Simulation summary

the reaction Al(C2H5)(dmap)* → Al(C2H5)* + dmap* on Al/Ni-terminated NiAl(110), dmap: 1-dimethylamino-2-propoxide by rev-vdW-DF2 (remark: this method missed its lab check; DFT didn't follow the whole path) => activation barrier relative to the adsorbed reactant 1.10 eV
surface decomposition of Al(C2H5)2I* to Al(C2H5)2* + I* on the Al termination of Al3Ta(110) by optB88-vdW//rev-vdW-DF2 (remark: the same calculation in rev-vdW-DF2 missed its lab check) => activation barrier relative to the adsorbed reactant 0.28 eV, ETS − E(gas-phase reactant) -1.49 eV
CH2CC(a) → CHCC(a) + H(a) on the Mo(321) facet by RPBE//rev-vdW-DF2 => activation barrier relative to the adsorbed reactant 0.57 eV
the reaction Al(CH2CHCH2)(CH3)* → Al(CH2CHCH2)* + CH3* on Al/Rh-terminated RhAl(110) by optB88-vdW//rev-vdW-DF2 (remark: the same calculation in rev-vdW-DF2 missed its lab check) => activation barrier relative to the adsorbed reactant 0.87 eV
the reaction O2* → 2 O* on Si-terminated hexagonal MoSi2(10-11) by optB88-vdW//rev-vdW-DF2 (remark: the same calculation in rev-vdW-DF2 missed its lab check; it probably has a faster way to split) => activation barrier relative to the adsorbed reactant 0.00 eV, ETS − E(gas-phase reactant) -2.92 eV
surface reaction Hf(NH)I3(ads) → Hf(HI)NI2(ads) on HfN(100) with Hf/N termination by RPBE//rev-vdW-DF2 (remark: the program warned about an electronic state; the top lies below the separated reactants or products) => activation barrier relative to the adsorbed reactant 2.90 eV
elementary step *PO → *O + *P on the Al-terminated (110) surface of Al3Ti by r²SCAN+rVV10//rev-vdW-DF2 (remark: the same calculation in rev-vdW-DF2 missed its lab check; the saddle is mainly another motion than the bond's breaking) => activation barrier relative to the adsorbed reactant 0.11 eV
surface reaction CO(a) → C(a) + O(a) on the Ru(10-11) facet by RPBE//rev-vdW-DF2 => activation barrier relative to the adsorbed reactant 1.73 eV, ETS − E(gas-phase reactant) 0.10 eV
cyclo[CH2CH2CH2CHCHCH]* → chd* + H* on Rh(111), chd: 1,3-cyclohexadiene by optB88-vdW//rev-vdW-DF2 (remark: the same calculation in rev-vdW-DF2 missed its lab check) => activation barrier relative to the adsorbed reactant 0.59 eV
the reaction C2H5* → CH3CH* + H* on Ni/Si-terminated NiSi(010) (axes b < a < c) by RPBE//rev-vdW-DF2 => activation barrier relative to the adsorbed reactant 1.37 eV
H–I bond scission of HI* to H* + I* over the Al termination of θ-CuAl2(001) by rev-vdW-DF2 (remark: this method missed its lab check) => activation barrier relative to the adsorbed reactant 0.05 eV, ETS − E(gas-phase reactant) -0.28 eV
CH2CH(a) → C2H2(a) + H(a) on the Ir(111) facet by RPBE//rev-vdW-DF2 => activation barrier relative to the adsorbed reactant 0.38 eV
SiI2N(C(CH3)(NCH(CH3)2))(CH(CH3)2)* → iPr-amd* + SiI2* on the Co/Si-terminated CoSi(100) surface, iPr-amd: N,N'-diisopropylacetamidinate by optB88-vdW//rev-vdW-DF2 (remark: the same calculation in rev-vdW-DF2 missed its lab check; the barrier may be too low, as DFT didn't follow the whole path) => activation barrier relative to the adsorbed reactant 0.33 eV
CH2N(a) → CH2(a) + N(a) on the Ni(111) facet by rev-vdW-DF2 (remark: this method missed its lab check) => activation barrier relative to the adsorbed reactant 1.45 eV
reaction cyclo[CH(SiH)CHCHCHCH]* → cyclo[CH(Si)CHCHCHCH]* + H* on Si-terminated TiSi(210) (axes b < c < a) by r²SCAN+rVV10//rev-vdW-DF2 (remark: the same calculation in rev-vdW-DF2 missed its lab check) => activation barrier relative to the adsorbed reactant 0.63 eV
reaction Mo((CH3)3CN)2(NH)* → Mo((CH3)3CN)2* + NH* on Mo/N-terminated β-Mo2N(001) by RPBE//rev-vdW-DF2 => activation barrier relative to the adsorbed reactant 1.12 eV